DFT results

* amorphous InGaZnO₄ quenched at 3 K/ps, In atom (bonded to 6 O; 3.60 Å from the defect) at an O vacancy (charge 0; the missing O was bonded to 1 In, 1 Ga and 2 Zn; nearest metals Ga at 1.6 Å, Zn at 1.9 Å, Zn at 2.5 Å, In at 2.5 Å and Ga at 3.5 Å): r²SCAN (remark: such values missed their lab check, which had only other elements; a learned potential made the glass) ¹¹⁵In quadrupolar coupling constant C_Q -133 MHz, quadrupolar asymmetry 0.73
* amorphous In-Ga-Zn-O (In:Ga:Zn = 4:1:1), In atom (bonded to 5 O; 3.87 Å from the defect) (the lower in coupling of 2 such) at an O vacancy (charge 0; the missing O was bonded to 1 In and 2 Ga; nearest metals Ga at 1.4 Å, In at 1.9 Å, Ga at 2.0 Å, In at 3.5 Å and In at 3.6 Å): r²SCAN (remark: such values missed their lab check, which had only other elements; a learned potential made the glass) ¹¹⁵In quadrupolar coupling constant C_Q -158 MHz, quadrupolar asymmetry 0.28